First-principles data

Ga4PbSi (gallium lead silicide) [R3m, no. 160], tin replacing gallium (site 3 of 4), 6.25% Sn-doped | DFT (PBEsol) | lattice constant a 3.974 Å | lattice constant c 27.77 Å | mean distance from the doped site to its 7 nearest neighbours 2.983 Å | change in volume per atom 1.580 %
Ta2NbMoCo12 [Imm2] | r2SCAN meta-GGA (remark: doubtful: it includes the strain energy of another functional's geometry) | formation energy 0.01 eV per atom
AlAs3Ga2InSb [Cm, no. 8] | mBJ | calculated band gap 0.90 eV
B19 PtTi (100) [Pmma, no. 51], film 6.9 angstroms in thickness | DFT-LDA | density of states within about 0.2 eV of the Fermi level 1.275 states/eV per atom